DFT results

crystal	space group	system	functional	result
Ru	P63/mmc	Ni-O pair (Ni on Ru's site and interstitial O), 96-site supercell, 2.83 Å apart, sharing 3 host neighbours, O beside 4 Ru	DFT-r2SCAN	change in relaxation volume upon pair formation 0.2 Å3; largest shift in position of any host atom 0.38 Å; Bader charge on Ni 0.02 e; closest Ni-Ru contact 2.60 Å; off-center displacement of Ni 0.05 Å; Bader charge on O -0.96 e
Co	Fm-3m	Ru_Co + O_i defect complex, 108-site supercell, 3.97 Å apart, sharing 1 host neighbour, O beside 6 Co, parallel moments	DFT-r2SCAN	change in relaxation volume upon pair formation 0.1 Å3; largest shift in position of any host atom 0.18 Å; Bader charge on Ru -0.33 e; closest Ru-Co contact 2.46 Å; off-center displacement of Ru 0.03 Å; Bader charge on O -1.17 e
Rh	Fm-3m	Mn-O pair (Mn on Rh's site and interstitial O), 108-site supercell, 3.18 Å apart, sharing 2 host neighbours, O beside 4 Rh	DFT-r2SCAN	change in relaxation volume upon pair formation 0.1 Å3; largest shift in position of any host atom 0.27 Å; Bader charge on Mn 0.88 e; closest Mn-Rh contact 2.67 Å; off-center displacement of Mn 0.02 Å; Bader charge on O -0.85 e
Cu	Fm-3m	substitutional Mg-P pair (both on Cu sites), 108-site supercell, 2.67 Å apart, on lattice sites 2.53 Å apart, sharing 4 host neighbours	DFT-r2SCAN	change in relaxation volume upon pair formation 0.7 Å3; largest shift in position of any host atom 0.07 Å; Bader charge on Mg 1.54 e; closest Mg-Cu contact 2.57 Å; off-center displacement of Mg 0.01 Å; Bader charge on P -0.69 e
NiSi	Pnma	H-O pair, with H interstitial and O substituting off-center for Ni,, MnP type structure, 96-site supercell, 2.32 Å apart, sharing no host neighbours, H beside 1 Ni and 1 Si, O beside 3 Si	DFT-r2SCAN	change in relaxation volume upon pair formation -0.8 Å3; largest shift in position of any host atom 0.30 Å; Bader charge on H -0.41 e; closest H-Ni contact 1.57 Å; Bader charge on O -1.73 e; closest O-Si contact 1.74 Å
Mo	Im-3m	substitutional Ru-Cl pair (both on Mo sites), 108-site supercell, 3.25 Å apart, on lattice sites 3.15 Å apart, sharing 2 host neighbours	DFT-r2SCAN	change in relaxation volume upon pair formation -0.5 Å3; largest shift in position of any host atom 0.08 Å; Bader charge on Ru -0.84 e; closest Ru-Mo contact 2.67 Å; off-center displacement of Ru 0.13 Å; Bader charge on Cl -0.80 e
RuAl	Pm-3m	Ti_Al + H_i defect complex, CsCl type structure, 108-site supercell, 3.47 Å apart, sharing 1 host neighbour, H beside 2 Ru and 2 Al	DFT-r2SCAN	change in relaxation volume upon pair formation 0.0 Å3; largest shift in position of any host atom 0.12 Å; Bader charge on Ti 1.47 e; closest Ti-Ru contact 2.59 Å; off-center displacement of Ti 0.02 Å; Bader charge on H -0.52 e